Computed values

reaction AlCl3* → AlCl2* + Cl* on Al-terminated γ-TiAl(110) precovered with 4.4 N(CH3)2 per nm², slab area 1.37 × 10⁻¹⁴ cm² per cell by r2SCAN+rVV10//rev-vdW-DF2 (remark: the same calculation in rev-vdW-DF2 missed its lab check on clean surfaces' barriers; the surface itself rearranges; the layer rearranges into a higher form than its reference, and a lower one may exist; the saddle has no imaginary mode on a rigid slab; the slab's lower magnetic state isn't used) => transition-state energy relative to the adsorbed reactant 0.26 eV